When 3R-CuInO₂ is calculated with HSE06, the calculated energy band gap is 1.70 eV.

We ran HSE06 on RhAsSe (Pca21) and found that its calculated energy band gap is 1.44 eV.

We ran r2SCAN+D3(BJ)-ATM on wurtzite-stannite Cu₂CdSiS₄ (at 7.5 GPa) and found that its calculated energy band gap is 1.78 eV. Measurements on Cu2CdSiS4 (orthorhombic, Pmn21) at ambient pressure find a band gap of 2.45 eV.

When tetragonal AgPt (P4/nmm) is calculated with PBEsol, the calculated energy band gap is 0.00 eV.

We ran DD-r2SCANH on tetragonal K₂LiScI₂Br₄ (I4/m) (+0.75% biaxial strain in the (110) plane) and found that its calculated energy band gap is 5.48 eV.

We ran TPSSh on monoclinic FeAsS (P2₁/c) and found that its calculated energy band gap is 1.28 eV. Experimentally, it has a band gap of 0.78 eV.

When CdO (Fm-3m) (-1.6% biaxial strain in the (001) plane) is calculated with HISS, the calculated energy band gap is 1.80 eV. Experiment gives unstrained CdO (Fm-3m) an optical gap of 2.5 eV.

We ran DD-RSH-CAM+SOC on rhombohedral Mg₂CdZn₂Se₅ (R3m) (on the lattice of Mg2CdZn2S5) and found that its calculated energy band gap is 3.19 eV.

We ran DD-RSH-CAM on tetragonal CsKH₂I₄ (I422) (at 1.5 GPa) and found that its calculated energy band gap is 5.78 eV.

When Ba3Sr4O7 (Immm) (-2.4% uniaxial strain along [001]) is calculated with PBEsol, the calculated energy band gap is 2.31 eV.

We ran HSE06 on tetragonal Y₃HfZn₄ (P4/mmm) (on the lattice of Sc3HfZn4) and found that its calculated energy band gap is 0.00 eV.

When hexagonal TaZrCGe (P-6m2) is calculated with HSE12s, the calculated energy band gap is 0.00 eV.

When NbRuBi (F-43m) is calculated with optB88-vdW, the calculated energy band gap is 0.42 eV.

We ran LDA on rhombohedral Ge₂STe (R3m) (at 2 GPa) and found that its calculated energy band gap is 0.16 eV.

We ran r2SCAN+SOC on hexagonal Ti₃Co₂Ir₃ (P-62m) (-1.2% uniaxial strain along [0001]) and found that its calculated energy band gap is 0.00 eV.

We ran DD-RSH-CAM on orthorhombic CsIn₃Br₄ (Cmmm) (on the lattice of TlIn3Br4) and found that its calculated energy band gap is 2.53 eV.

When CaCu2In (Pmma) is calculated with PBEsol, the calculated energy band gap is 0.00 eV.

When hexagonal Nb₂CSi (P6₃/mmc) is calculated with HSE12, the calculated energy band gap is 0.00 eV.

We ran LDA+SOC on trigonal In₂AlP₂As (P3m1) (+0.5% biaxial strain in the (0001) plane) and found that its calculated energy band gap is 0.72 eV.

When cubic In₄AsP₃ (Pm-3m) (+2% uniaxial strain along [110], other dimensions held) is calculated with r²SCAN, the calculated energy band gap is 0.00 eV.

When CsBaF3 (R3c) (on the lattice of FrBaF3) is calculated with HSE06, the calculated energy band gap is 7.55 eV.

We ran MS2 on Cd2ScZn (F-43m) and found that its calculated energy band gap is 0.00 eV.

We ran HSEsol on ScZr2AgCu2Al3 (Amm2) and found that its calculated energy band gap is 0.00 eV.

We ran HSE06 on tetragonal SrIrFeB₂ (I-4m2) and found that its calculated energy band gap is 0.00 eV.